Calculated properties

Q: What does r2SCAN give for the (010) surface plane of orthorhombic AgInS₂?
A: The ionisation energy is 6.03 eV.

Q: What does r2SCAN+D4 give for the (0001) surface plane of tetradymite Bi₂Te₂S?
A: The ionisation energy is 5.50 eV.

Task: estimate the r2SCAN+rVV10 result for the (01-1) surface plane of CuSO₄·5H₂O in P-1.
Answer: ionisation energy 5.80 eV

Q: What does r2SCAN+rVV10 give for the (0001) surface of TeS2 in P-3m1?
A: The ionisation energy is 6.14 eV.

Q: What does r2SCAN give for the (11-20) surface plane of Ba₃LaGaIr₂O₁₂ in R3m?
A: The ionisation energy is 5.27 eV.

Q: What does r2SCAN+U give for the (100) surface of KFe2OF5 in P4/mmm?
A: The ionisation energy is 6.99 eV.

Q: What does r2SCAN give for the (0001) surface plane of LiBa₄YIr₂O₁₂ in R-3m?
A: The ionisation energy is 3.91 eV.

Q: What does r2SCAN+rVV10 give for the (010) surface plane of Cs₂MnTe₂ in Ibam?
A: The ionisation energy is 3.39 eV.

Task: estimate the r2SCAN result for the (01-18) surface plane of ordered Sc₀.₇₅Al₀.₂₅N in R-3m.
Answer: ionisation energy 3.87 eV

Task: estimate the r2SCAN+U result for the (010) surface of LuCuO3 in Pna21.
Answer: ionisation energy 5.85 eV

Task: estimate the r2SCAN result for the (100) surface plane of orthorhombic NbO(PO₄) in Pnma.
Answer: ionisation energy 9.08 eV

Q: What does r2SCAN give for the (100) surface plane of Ag₂TeO₃ in P2₁/c?
A: The ionisation energy is 5.17 eV.

Task: estimate the r2SCAN+rVV10 result for the (10-10) surface plane of InPa₂S₆ in P-3.
Answer: ionisation energy 5.43 eV

Q: What does r2SCAN+U+rVV10 give for the (10-1) surface plane of Bi₃CuO₆ in P2/m?
A: The ionisation energy is 5.40 eV.

Task: estimate the r2SCAN result for the (111) surface plane of Ba₂AuAs in Fm-3m.
Answer: ionisation energy 3.06 eV

Task: estimate the r2SCAN result for the (112) surface plane of NaBaAlWO₆ in P4₂/mmc.
Answer: ionisation energy 6.19 eV

Task: estimate the r2SCAN+rVV10 result for the (111) surface plane of Bi₂Tc₂O₇ in Fd-3m.
Answer: ionisation energy 3.92 eV

Task: estimate the r2SCAN result for the (10-1) surface plane of Ca₂PdWO₆ in P2₁/c.
Answer: ionisation energy 4.74 eV

Q: What does r2SCAN+rVV10 give for the (11-1) surface plane of NaCd₄BiAs₄ in P2/m?
A: The ionisation energy is 4.65 eV.

Task: estimate the r2SCAN result for the (112) surface plane of Ba(O₂)Cl in P-4m2.
Answer: ionisation energy 4.64 eV

Q: What does r2SCAN+rVV10 give for the (100) surface plane of Bi₄Fe₂O₉ in C2?
A: The ionisation energy is 4.85 eV.

Q: What does r2SCAN+rVV10 give for the (010) surface plane of AgHg₂InTe₄ in Pmn2₁?
A: The ionisation energy is 5.19 eV.

Q: What does r2SCAN+rVV10 give for the (110) surface of Ga2SbAs in I-42d?
A: The ionisation energy is 4.93 eV.

Q: What does r2SCAN give for the (010) surface of LiGaO2 in Pna21?
A: The ionisation energy is 6.60 eV.

Q: What does r2SCAN give for the (11-24) surface plane of BaGeIrO₆ in P-31c?
A: The ionisation energy is 5.54 eV.

Q: What does r2SCAN give for the (100) surface plane of NaRa₄B₃N₆ in Im-3m?
A: The ionisation energy is 1.44 eV.

Task: estimate the r2SCAN+rVV10 result for the (0001) surface plane of 1T-SnSe₂ in P-3m1.
Answer: ionisation energy 6.33 eV

Task: estimate the r2SCAN result for the (100) surface plane of Cu₃Pt₂AlIr₆S₁₆ in I-42m.
Answer: ionisation energy 5.05 eV

Task: estimate the r2SCAN result for the (010) surface plane of KCuHfS₃ in Cmcm.
Answer: ionisation energy 1.99 eV

Task: estimate the r2SCAN result for the (010) surface plane of RbAlSiTe₄ in I222.
Answer: ionisation energy 5.30 eV

Q: What does r2SCAN give for the (100) surface plane of AgAlI₄ in I-4?
A: The ionisation energy is 6.63 eV.

Q: What does r2SCAN give for the (001) surface plane of Rb₃LiGe₂Si₂ in Pnma?
A: The ionisation energy is 2.06 eV.